SevenNet-0 (machine-learned potential) run on tetragonal Cu2V3 (I4/mmm, tetragonal) finished: elastic constant C44 = 36.43 GPa, Poisson's ratio (Hill average) = 0.409, longitudinal speed of sound in a polycrystal = 6.334 km/s, transverse speed of sound in a polycrystal = 2.489 km/s, elastic Debye temperature = 357.4 K
SevenNet-l3i5 (machine-learned potential) run on NaErO2 (I41/amd) finished: elastic constant C44 = 61.97 GPa, Poisson's ratio (Hill average) = 0.252, longitudinal speed of sound in a polycrystal = 5.210 km/s, transverse speed of sound in a polycrystal = 3.000 km/s, elastic Debye temperature = 416.4 K